Computed values

Formula; Symmetry; System; Method; Remark; Result
β-barium fluorozirconate; -; (110)-oriented surface, 12.6 Å film; MACE-MPA-0+D3(BJ) (machine-learned potential); -; γ_surf 0.51 J/m²
ordered Zr0.5Ti0.5O2; No. 113; (100)-oriented surface, 4.7 Å film; HSE12; -; valence band maximum below the vacuum level 9.17 eV
K4AgCl5; I4; -; r2SCAN+D4; doubtful; hole conductivity effective mass (directional harmonic mean) 2.231 m_e
dizirconium carbide (Zr2C); No. 164; Ti-on-Zr substitution (TiZr), 5.56% Ti; r2SCAN meta-GGA; -; "lattice parameter a 3.316 Å; unit-cell edge length c 5.433 Å; mean dopant-site bond length (CN = 3) 2.171 Å; ΔV/V (per-atom volumes) -1.283 %"
ZrNbAlC; No. 164; (10-10)-oriented surface, 8.3 Å film; r2SCAN meta-GGA; -; density of states within about 0.2 eV of the Fermi energy 0.544 states/eV per atom
FeNi4; -; (100) film, about 7 Å thick ({211} on the underlying cubic axes); GGA-PBEsol; -; electron work function 4.91 eV
Nb8CN3; No. 164; O-on-N substitution (ON) (site 2 of 2), 1 in 12; r2SCAN meta-GGA; -; "lattice parameter a 3.129 Å; unit-cell edge length c 19.54 Å; mean dopant-site bond length (CN = 6) 2.219 Å; ΔV/V (per-atom volumes) 0.044 %"
inverse Heusler Mn2CoGa; -; -; rev-vdW-DF2; doubtful; "density of states within about 0.4 eV of the Fermi energy 0.548 states/eV per atom; degree of spin polarisation around EF 57.11 %; largest local spin magnetic moment μ_spin 2.522 μ_B"
PtAu3Pd2Cu6; No. 107; -; r2SCAN meta-GGA; -; formation enthalpy -0.12 eV atom⁻¹
Ba2SnTe3; No. 164; (11-20)-oriented surface, 11.9 Å film; GGA-PBEsol; -; γ_surf 0.47 J/m²
L12 TiPt3; No. 221; Li-on-Ti substitution (LiTi), 1 in 8; LDA (VWN); doubtful; density of states within about 0.4 eV of the Fermi energy 0.449 states/eV per atom
Mg3ZrCu8; No. 156; Fe-on-Cu substitution (FeCu) (site 1 of 4), 1 in 24; SevenNet-l3i5 (machine-learned potential); -; ΔE_sub 0.76 eV
TaNb2Mo2W6; No. 8; -; MACE-MPA-0 (machine-learned potential); -; "max. Γ phonon freq. (computed cell) 258.2 1/cm; E_mix (ref. TaNb2W8 and TaNb2Mo8, both C2/m) -4.221 meV/atom"
Mg3Y3IrPt2; No. 157; neutral Ir self-interstitial (Ir_i), 27-atom cell, from the pure elements; SevenNet-l3i5 (machine-learned potential); -; defect formation enthalpy ΔHf 0.95 eV
Pb2SnSeTe2; No. 156; neutral antisite Se on the Te sublattice (SeTe) (next to 3 Pb and 3 Sn), 24-atom cell; HSE06 hybrid DFT; -; "calculated maximum bandgap in the neighbourhood of the Fermi energy 0.600 eV; calculated highest occupied to lowest unoccupied eigenvalue gap 0.600 eV"
LiAgCl2; No. 122; neutral vacancy on the Cl sublattice (VCl), 32-atom cell, from the pure elements; vdW-DF-cx; doubtful: it includes the strain energy of another functional's geometry; defect formation enthalpy ΔHf 3.52 eV
W4AlIn3O16; P-1; -; AM05; doubtful: it includes the strain energy of another functional's geometry; formation enthalpy -1.92 eV atom⁻¹
ordered CdAs1.75P0.25; No. 1; -; HSE06 hybrid DFT; -; calculated E_gap 1.70 eV
CsCl-type cobalt monosilicide; -; Zn-on-Co substitution (ZnCo), 1 in 16; MS-B86bl; -; "density of states within about 0.4 eV of the Fermi energy 0.549 states/eV per atom; degree of spin polarisation around EF -57.86 %; net μ_spin per cell 11.79 μ_B; largest local spin magnetic moment μ_spin 0.862 μ_B"
HgZnSSe; No. 160; -; r2SCAN meta-GGA; -; calculated E_gap 0.22 eV
MgRh2Si; No. 225; (110)-oriented surface, 4.2 Å film; DFT-LDA; -; calculated E_gap 0.00 eV
SrGaAlSe4; No. 125; (101)-oriented surface, 9.6 Å film; PBEsol+D3; doubtful: it includes the strain energy of another functional's geometry; γ_surf 0.80 J/m²
In3P2As; No. 5; -; PET-OMAD-S (machine-learned potential); -; "G_Hill 29.44 GPa; Young's modulus (Voigt–Reuss–Hill average) 76.11 GPa; Voigt-Reuss-Hill Poisson ratio ν_VRH 0.293; empirical Vickers hardness estimate 4.445 GPa; longitudinal wave speed cL in a polycrystal 4.454 km/s; S-wave velocity of the polycrystalline material 2.411 km/s"
In2Ga3P2Sb3; No. 8; neutral antisite Ga on the In sublattice (GaIn) (next to 2 P and 2 Sb), 30-atom cell; r2SCAN meta-GGA; -; "average outward breathing displacement of the defect's nearest neighbours -0.136 Å; maximum displacement of a host atom from its unrelaxed position 0.138 Å"